## low-density amorphous structure of InGaZnO4 at 4.75 grams per cubic centimetre, O atom (bonded to 2 In, 1 Ga and 1 Zn at 1.88 to 2.28 Å), defect-free, quenched sample 7
r²SCAN results
remark: such values missed their lab check; a learned potential made the glass
¹⁷O quadrupolar coupling constant C_Q: 2.64 MHz
EFG asymmetry parameter η: 0.30